First-principles data

(100)-oriented Ag2CuSbSe4 surface (#121), 14.3 Å slab | PBEsol | workfunction 4.96 eV
(11-20)-oriented RbCrSe2 surface (#166), 3.8 Å slab | mBEEF | workfunction 3.71 eV
(101)-oriented Ti3Mo2Zn surface (#123), 6.0 Å slab | AM05 | workfunction 2.94 eV
(110)-oriented V3Mo2Rh surface (#123), 8.6 Å slab | PBEsol | workfunction 4.76 eV